First-principles data

| Crystal | Space group | Functional | Remark | C44 [GPa] | ν_VRH | Longitudinal acoustic velocity (polycrystalline average) [km s⁻¹] | Transverse acoustic velocity v_T in polycrystalline form [km s⁻¹] | θ_D from elastic constants [K] |
|---|---|---|---|---|---|---|---|---|
| CdAu5Al | P4/mmm, tetragonal | PET-OMat-S (machine-learned potential) | - | 34.15 | 0.399 | 3.107 | 1.272 | 161.5 |
| Ba2CaLaSb2 | P-4m2, tetragonal | PET-MAD-S 1.6 (machine-learned potential) | doubtful: the cell is unstable against strain in DFT | 16.39 | 0.264 | 3.384 | 1.916 | 189.2 |
| Sc3Au2Zn | P4/mmm | MACE-MPA-0 (machine-learned potential) | - | 49.60 | 0.278 | 3.924 | 2.176 | 268.5 |
| CsAgSe | P6_3/mmc, hexagonal | PET-MAD-S 1.6 (machine-learned potential) | - | 13.06 | 0.268 | 3.048 | 1.716 | 177.9 |